DFT results

1. In₂P₂S₆ (space group Pc): r2SCAN+rVV10 bulk modulus K 19 GPa
2. Ba2Ag2Ga3 (space group C2/m): r²SCAN bulk modulus K 36 GPa
3. IrTi₂ (space group I4/mmm): r²SCAN bulk modulus K 194 GPa
4. Al₆Pd₅Ir (space group Immm): r²SCAN bulk modulus K 181 GPa